Simulation summary

Crystal  Symmetry  Case  Functional  Volume [Å³ per atom]
FeSi-type PtAl  -  at 2 gigapascals  r2SCAN meta-GGA  14.4
orthorhombic Sc$_{5}$In$_{2}$N$_{7}$  Immm  ordered, space group Immm, 48% unlike pairs  PET-MAD-S 1.6 (machine-learned potential)  11.7
orthorhombic Na$_{2}$Bi$_{2}$SO$_{3}$  Imm2  -  r²SCAN+D3(BJ)  19.7
hexagonal CoAg$_{2}$Cu  P$\bar{6}$m2  (0001) plane strained biaxially by -0.5%  PET-OMat-S (machine-learned potential)  14.6